First-principles data

When O-site Si in trigonal LiNbO3 is calculated with r²SCAN, the distance from the Si atom to its nearest neighbour, O (charge +6) is 1.78 Å, the displacement of the Si atom from the lattice site (charge +6) is 3.30 Å, the distance from the Si atom to its nearest neighbour, O (charge +4) is 1.78 Å, the displacement of the Si atom from the lattice site (charge +4) is 2.13 Å, the distance from the Si atom to its nearest neighbour, O (charge +2) is 1.67 Å and the displacement of the Si atom from the lattice site (charge +2) is 1.58 Å.

We ran HSE on In-site Si in rhombohedral ZnInGaO4 (R3m, rhombohedral) and found that its distance from the Si atom to its nearest neighbour, O (charge +1) is 1.86 Å and its displacement of the Si atom from the lattice site (charge +1) is 0.01 Å.

When Si on Zr's site in HfZrO4 (P21) (an ordered alloy) is calculated with DD-RSH-CAM (remark: this charge state isn't settled), the distance from the Si atom to its nearest neighbour, O (charge +2) is 1.66 Å, the displacement of the Si atom from the lattice site (charge +2) is 0.23 Å, the distance from the Si atom to its nearest neighbour, O (charge 0) is 1.71 Å, the displacement of the Si atom from the lattice site (charge 0) is 0.26 Å, the distance from the Si atom to its nearest neighbour, O (charge -1) is 1.65 Å and the displacement of the Si atom from the lattice site (charge -1) is 0.67 Å.

When O-site Si in ferroelectric orthorhombic ZrO2 (4a site, nearest neighbours 3 Zr + 1 O, d_avg = 2.23 Å) is calculated with HSE, the distance from the Si atom to its nearest neighbour, O (charge +4) is 1.68 Å, the displacement of the Si atom from the lattice site (charge +4) is 1.74 Å, the distance from the Si atom to its nearest neighbour, O (charge +2) is 1.72 Å, the displacement of the Si atom from the lattice site (charge +2) is 1.16 Å, the distance from the Si atom to its nearest neighbour, O (charge 0) is 1.78 Å and the displacement of the Si atom from the lattice site (charge 0) is 0.93 Å.